Compound  Symmetry  Case  Functional  Result
Cu₂MnNiO₄  C2/c, No. 15  -  DFT (r2SCAN)  maximum magnetic moment on an individual atom 2.55 μ_B; saturation magnetisation μ_0M_s 0.00 T; energy change from FM to the most stable non-FM ordering -24 meV per magnetic atom
Sc3AsSe  R3m  -  DFT (r2SCAN)  root-mean-square Fermi speed ⟨v_F²⟩^(1/2) 3.44 10⁵ m/s; plasma frequency ω_p along a 2.43 eV; ω_p (E ∥ b) 2.43 eV; plasma energy along the c direction 2.32 eV
AlNb₄Ti  P4/mmm, No. 123  -  DFT (LDA)  formation energy per atom -0.09 eV atom⁻¹
Mo2O  I41/amd  (103) surface  DFT (r2SCAN)  specific surface energy 1.08 J/m2